Computed values

orthorhombic BiLiSi$_2$Sr$_5$ (space group Pnma, #62) by r²SCAN => net spin moment 0.00 μ_B/atom
B2 CaPd by r²SCAN => computed band-gap energy 0.00 eV
orthorhombic dysprosium orthochromite (DyCrO$_3$) (space group Pnma, #62) by PBE => calculated density 7.87 g/cm3, ΔE vs. competing phases -32 meV atom⁻¹ [expt.: density 7850 kg/m³]
cubic Co$_4$MgSc (space group F$\bar{4}$3m, #216) by r²SCAN => maximum local moment m$_{max}$ 1.75 Bohr magnetons, magnetization 0.81 T, modulus of the electron spin polarization P(E$_F$) 62 %, energy of the lowest non-ferromagnetic order relative to the ferromagnetic state 86 meV per magnetic atom
tetragonal BaCu$_2$Si$_2$ (space group P4/nmm, #129) by r²SCAN => calculated density 5.48 g/cm3, ΔE vs. competing phases 130 meV atom⁻¹, cohesive energy 4.06 eV/atom, DOS at E$_F$ 0.44 per eV per atom
tetragonal Mg$_3$Zr$_5$ (space group I4/mmm, #139) by r²SCAN => formation energy from the elements 0.08 eV/atom
orthorhombic AsBaMnP (space group Imm2, #44) by r²SCAN => maximum local moment m$_{max}$ 3.79 Bohr magnetons, magnetization 0.00 T, energy of the lowest non-ferromagnetic order relative to the ferromagnetic state -519 meV per magnetic atom
trigonal Hg$_2$SbTe$_4$Tl (space group P$\bar{3}$m1, #164) by r2SCAN+rVV10 => mean atomic volume 34.2 Å^3/atom